Simulation summary

Q: What does HSE06-D3(BJ)//r2SCAN+rVV10 give for the reaction O-H* + InMe3 → O-InMe2* + CH4 (InMe3 = trimethylindium) at a full inhibitor layer of (dimethylamino)trimethylsilane (bound by SiMe3(NMe2) + H* → SiC3H9* + C2H7N; 2.8 per nm²) on amorphous SiO2 surface with an OH density of 4.1 nm⁻² (1.45 nm² supercell) (remark: not checked against measurements; one patch of a glass that a learned potential made; the slab has a lower form)?
A: The energy of the transition state with respect to the separated reactants is 0.82 eV, the activation energy Ea referenced to the adsorbed state is 1.43 eV, the transition-state energy difference between the inhibited and uninhibited surfaces (inhibited − uninhibited, each at its best site) is 1.39 eV, the reaction energy with the products still adsorbed, referenced to the separated reactants is -0.66 eV and the reaction energy between isolated reactants and isolated products is -0.99 eV.